Simulation summary

When AgAuTeSe₃ (P2₁/m, #11) is calculated with r2SCAN+rVV10, the interband transition threshold is 0.67 eV, the absorptance averaged over the solar spectrum in the opaque limit is 54 %, the luminous transmittance T_lum for a 10 nm thin film is 28 %, the width of the hyperbolic region is 0.00 eV and the interband ε2 averaged over 800–2500 nm is 9.6.
When ZrTeSe (P3m1) is calculated with r2SCAN+rVV10, the interband transition threshold is 0.64 eV, the plasmonic figure of merit −ε′/ε″ at 633 nm is 0.24, the absorptance averaged over the solar spectrum in the opaque limit is 58 %, the luminous transmittance T_lum for a 10 nm thin film is 52 %, the width of the hyperbolic region is 0.00 eV and the interband ε2 averaged over 800–2500 nm is 10.
When RhIrP₆ (C2/m, #12) is calculated with r²SCAN, the interband transition threshold is 1.60 eV, the absorptance averaged over the solar spectrum in the opaque limit is 61 %, the luminous transmittance T_lum for a 10 nm thin film is 40 %, the width of the hyperbolic region is 0.00 eV and the interband ε2 averaged over 800–2500 nm is 0.43.
When Hf2CoCuGe2 (P3m1) is calculated with r²SCAN, the interband transition threshold is 0.57 eV, the absorptance averaged over the solar spectrum in the opaque limit is 49 %, the luminous transmittance T_lum for a 10 nm thin film is 19 %, the width of the hyperbolic region is 0.00 eV and the interband ε2 averaged over 800–2500 nm is 18.
When Li₂BaMg₂Ge₂ (R3̄m, #166) is calculated with r²SCAN, the interband transition threshold is 0.87 eV, the absorptance averaged over the solar spectrum in the opaque limit is 57 %, the luminous transmittance T_lum for a 10 nm thin film is 28 %, the width of the hyperbolic region is 0.00 eV and the interband ε2 averaged over 800–2500 nm is 5.5.
We ran r2SCAN+rVV10 on 1T-HfTe2 (P-3m1) and found that its interband transition threshold is 0.86 eV, its plasmonic figure of merit −ε′/ε″ at 633 nm is 0.29, its absorptance averaged over the solar spectrum in the opaque limit is 57 %, its luminous transmittance T_lum for a 10 nm thin film is 48 %, its width of the hyperbolic region is 0.00 eV and its interband ε2 averaged over 800–2500 nm is 9.5.